Simulation summary

DFT-r2SCAN gives monoclinic Al6AsP2Sb3 (#12) a mean Al-site bond distance (CN = 6) of 2.723 Å.
DFT-r2SCAN predicts that AlNbO4 (P21/c) has a mean Al-site bond distance (CN = 6) of 1.933 Å.
DFT-HSE06 gives monoclinic Ca2AlSbO6 (#12) a mean Al-site bond distance (CN = 6) of 1.913 Å.
DFT-r2SCAN predicts that monoclinic potassium lutetium aluminum oxide K2LuAlO4 (#10) has a mean Al-site bond distance (CN = 6) of 2.033 Å.
DFT-HSE06 gives monoclinic scandium aluminum nitride Sc2AlN3 (#15) a mean Al-site bond distance (CN = 6) of 2.135 Å.
DFT-r2SCAN predicts that monoclinic ordered Sc0.5Al0.25Ga0.25N (#12) has a mean Al-site bond distance (CN = 6) of 2.097 Å.
DFT-HSE06 predicts that monoclinic aluminium vanadate (#13) has a mean Al-site bond distance (CN = 6) of 1.911 Å.
r2SCAN+rVV10 predicts that monoclinic AlSiTe3 (#12) has a mean Al-site bond distance (CN = 6) of 2.835 Å.
DFT-PBEsol gives monoclinic silver aluminum fluoride Ag5AlF8 (#12) a mean Al-site bond distance (CN = 6) of 1.823 Å.
DFT-HSE06 predicts that monoclinic pentalithium aluminate (#10) has a mean Al-site bond distance (CN = 6) of 1.987 Å.
DFT-r2SCAN gives monoclinic lutetium aluminum niobium oxide LuAlNb2O8 (#8) a mean Al-site bond distance (CN = 6) of 1.978 Å.
DFT-r2SCAN predicts that monoclinic lanthanum lutetium aluminum oxide La2LuAlO6 (#14) has a mean Al-site bond distance (CN = 6) of 1.935 Å.
DFT-r2SCAN gives TlMgAlI2Br4 (C2) a mean Al-site bond distance (CN = 6) of 2.606 Å.
DFT-r2SCAN predicts that monoclinic Al2SSe2 (#12) has a mean Al-site bond distance (CN = 6) of 2.538 Å.